Computed values

| formula | system | theory | remark | quadrupole coupling C_Q of ⁶⁷Zn [MHz] |
|---|---|---|---|---|
| a-InGaZnO<sub>4</sub> (cooling rate 270 K/ps) | Zn atom (bonded to 4 O; to 5 O without the defect; 1.73 Å from the defect) at an O vacancy holding one H (charge -1; as H on metal; the missing O was bonded to 2 In and 1 Ga; nearest metals Zn at 1.7 Å, In at 2.0 Å, In at 2.5 Å, Zn at 3.0 Å and Ga at 3.5 Å) | LAK on r2SCAN geometries | such values missed their lab check; a learned potential made the glass; it may ionize in a larger cell; metals trap two of the electrons, and in HSE06 such forms are almost never as stable as charge +1 | -20.7 |